formula, symmetry, case, functional, result, lab value
F2HNa3, "Immm, orthorhombic", -1.6% uniaxial deformation along [001], N12-SX, theoretical smallest direct gap 7.090 eV, -
Rb2LiRhBr6, P-3m1, +3% uniaxial strain along [11-20], HSE06, theoretical smallest direct gap 2.830 eV, -
ISSb, "C2/m, monoclinic", -, DSH, theoretical smallest direct gap 2.315 eV, ISSb (phase not stated): smallest direct gap 2.03 eV (thermoabsorption)
CoGeMnZr, "F-43m, cubic", (001)-plane biaxial strain: +1.5%, HSE06, "theoretical smallest direct gap 1.472 eV; energy relative to the unstrained cell 7.385 meV/atom; mean in-plane stress, positive in tension 5.759 GPa", -